Simulation summary

[r2SCAN+rVV10//rev-vdW-DF2] the reaction CH3CH(CH3)CH3* → CH3C(CH3)CH3* + H* on Mo/N-terminated β-Mo2N(001) (remark: the same calculation in rev-vdW-DF2 missed its lab check): barrier height from the adsorbed reactant to the transition state = 0.90 eV, ETS − E(gas-phase reactant) = 0.23 eV
[rev-vdW-DF2] Si(CH3)3(OC(CF3)(CHC(CF3)(O)))* dissociation to CH3* + Si(CH3)2(OC(CF3)(CHC(CF3)(O)))* on the (0001) facet of ruthenium (remark: this method missed its lab check): barrier height from the adsorbed reactant to the transition state = 0.83 eV, ETS − E(gas-phase reactant) = -1.96 eV
[r2SCAN+rVV10//rev-vdW-DF2] reaction Al(EtCp)I2* → AlI2* + (EtCp)* on Al/Ir-terminated IrAl(110) (remark: the same calculation in rev-vdW-DF2 missed its lab check; the barrier may be too low, as DFT didn't follow the whole path; the barrier may be far too high, as the path may not begin at the reactant's lowest pose): barrier height from the adsorbed reactant to the transition state = 1.09 eV, ETS − E(gas-phase reactant) = -3.05 eV
[r2SCAN+rVV10//rev-vdW-DF2] the reaction Al(CH3CH(CH2)CH3)3I* → Al(CH3CH(CH2)CH3)3* + I* on Al/Sc-terminated Al3Sc(111) (remark: the same calculation in rev-vdW-DF2 missed its lab check; an adsorbate has partly split): barrier height from the adsorbed reactant to the transition state = 0.21 eV
[optB88-vdW//rev-vdW-DF2] SiClN(CH3)2(ads) → SiN(CH3)2(ads) + Cl(ads) on hexagonal MoSi2(10-11) (Si termination) (remark: the same calculation in rev-vdW-DF2 missed its lab check): barrier height from the adsorbed reactant to the transition state = 0.56 eV
[r2SCAN+rVV10//rev-vdW-DF2] iodine transfer from adsorbed SiI3N(C(CH3)(NCH3))(CH3) to the Ni-terminated δ-Ni2Si(100) surface (b < a < c cell) leaving adsorbed SiI2N(C(CH3)(NCH3))(CH3) (remark: the same calculation in rev-vdW-DF2 missed its lab check; a lower, chelated state may have been missed): barrier height from the adsorbed reactant to the transition state = 0.22 eV
[optB88-vdW//rev-vdW-DF2] splitting of adsorbed SiCl2N(C(CH3)(NCH3))(CH3) into surface-bound SiCl2 and N,N'-dimethylacetamidinate fragments on the NiSi(111) face terminated by both nickel and silicon, Me-amd: N,N'-dimethylacetamidinate (remark: the same calculation in rev-vdW-DF2 missed its lab check): barrier height from the adsorbed reactant to the transition state = 0.61 eV
[RPBE//rev-vdW-DF2] the reaction CH2CHCH* → C2H2* + CH2* on Si-terminated NiSi2(111): barrier height from the adsorbed reactant to the transition state = 2.13 eV
[RPBE//rev-vdW-DF2] dissociation step *CF3CO → *CF3 + *CO on the (111) facet of Rh: barrier height from the adsorbed reactant to the transition state = 1.37 eV
[optB88-vdW//rev-vdW-DF2] decomposition of surface-bound Si3H8 to surface-bound SiH3SiH2 and SiH3 on silicon-terminated Mo3Si(110) (remark: the same calculation in rev-vdW-DF2 missed its lab check; an earlier saddle may be higher; it probably has a faster way to split): barrier height from the adsorbed reactant to the transition state = 0.43 eV, ETS − E(gas-phase reactant) = -1.52 eV
[optB88-vdW//rev-vdW-DF2] Ta(NH2)Br2* → TaBr2* + NH2* on the N-terminated ε-TaN(10-11) surface (remark: the same calculation in rev-vdW-DF2 missed its lab check): barrier height from the adsorbed reactant to the transition state = 0.76 eV
[r2SCAN+rVV10//rev-vdW-DF2] SiH4(ads) → SiH3(ads) + H(ads) on Si-terminated tetragonal WSi2(112) (remark: the same calculation in rev-vdW-DF2 missed its lab check): barrier height from the adsorbed reactant to the transition state = 0.38 eV, ETS − E(gas-phase reactant) = 0.15 eV
[RPBE//rev-vdW-DF2] surface reaction NH3_ads → NH2_ads + H_ads on Mo(110) with 6.2 × 10¹⁴ cm⁻² of preadsorbed Br, 1.12 nm² cell: barrier height from the adsorbed reactant to the transition state = 1.13 eV, activation barrier for the back reaction starting from separately adsorbed products = 1.57 eV, ΔΔE_TS (covered − clean, each vs. gas phase) = 0.35 eV
[RPBE//rev-vdW-DF2] CF3C(O)CC(O)CF2O* → CF2C(O)CC(CF3)O* + O* on Cu(111): barrier height from the adsorbed reactant to the transition state = 1.42 eV
[rev-vdW-DF2] CH3C(CH3)O_ads → CH3CCH3_ads + O_ads on aluminum-terminated Al3Ti(110) (remark: this method missed its lab check): barrier height from the adsorbed reactant to the transition state = 0.25 eV, ETS − E(gas-phase reactant) = -0.95 eV
[RPBE//rev-vdW-DF2] reaction Ti(N(CH3)2)(Cp)* → Ti(Cp)* + N(CH3)2* on Al-terminated γ-TiAl(110) (remark: may include the slab's own magnetism): barrier height from the adsorbed reactant to the transition state = 0.92 eV
[RPBE//rev-vdW-DF2] reaction CHC* → C2* + H* on Si-terminated ZrSi2(021) (axes c < a < b): barrier height from the adsorbed reactant to the transition state = 1.32 eV
[rev-vdW-DF2] dissociation of adsorbed CH2CH into adsorbed C2H2 and an adsorbed H atom on Si-terminated PtSi(011) (axes b < a < c) (remark: this method missed its lab check): barrier height from the adsorbed reactant to the transition state = 1.46 eV
[rev-vdW-DF2] the reaction CH3CH(CH3)NCH(O)CHNCH(CH3)CH3* → iPr-dad* + O* on Ni(111), iPr-dad: 1,4-diisopropyl-1,4-diazabutadiene (remark: this method missed its lab check): barrier height from the adsorbed reactant to the transition state = 0.42 eV
[r2SCAN+rVV10//rev-vdW-DF2] decomposition of surface-bound CH2OH to surface-bound CH2 and OH on aluminum-terminated Al3Ta(110) (remark: the same calculation in rev-vdW-DF2 missed its lab check): barrier height from the adsorbed reactant to the transition state = 0.78 eV
[optB88-vdW//rev-vdW-DF2] reaction Co(Me-amd)2* → Co(CH3NC(CH3)NCH2)(Me-amd)* + H* on Al/Co-terminated CoAl(110), Me-amd: N,N'-dimethylacetamidinate (remark: the same calculation in rev-vdW-DF2 missed its lab check): barrier height from the adsorbed reactant to the transition state = 0.66 eV, ETS − E(gas-phase reactant) = -2.94 eV
[RPBE//rev-vdW-DF2] the reaction TaCp2* → Ta(cyclo[CCHCHCHCH])(Cp)* + H* on Si-terminated TaSi2(10-12) (remark: the surface itself rearranges): barrier height from the adsorbed reactant to the transition state = 0.55 eV
[r2SCAN+rVV10//rev-vdW-DF2] MoOCl_ads → MoCl_ads + O_ads on silicon-terminated Mo5Si3(110) (remark: the same calculation in rev-vdW-DF2 missed its lab check; the saddle has no imaginary mode on a rigid slab): barrier height from the adsorbed reactant to the transition state = 0.22 eV
[RPBE//rev-vdW-DF2] the reaction HCOOH* → COOH* + H* on W(110): barrier height from the adsorbed reactant to the transition state = 0.37 eV, ETS − E(gas-phase reactant) = -0.41 eV